First-principles data

Compound; Case; Theory; Remark; avg. bond length (stretching bonds) [angstrom]
hydroxylated α-cristobalite SiO2(101) (single silanols, 4.9 OH/nm²); band of the O-H stretch of hydrogen-bonded OH bonded to Hf and Si (one mode per cell) at the reacting site before the step O-HfI3* + H2S → O-HfI2(SH)* + HI (earlier: HfI4 binds at O-H and loses I as HI), cell area 1.6 nm²; rev-vdW-DF2; -; 0.992
β-Si3N4(0001) with 6.0 NH2/nm² and 6.0 NH/nm²; band of the antisymmetric Si-N stretch of N bonded to Hf and two Si (one mode per cell) at the reacting site after the step N-H* + N-Hf(NH2)3* → (N)2Hf(NH2)2* + NH3 (earlier: HfCl4 binds at N-H and loses Cl as HCl, then NH3 replaces the grafted group's Cl with NH2, releasing HCl (three times)), cell area 1.5 nm²; GGA-PBEsol; the product may have lower forms; 1.680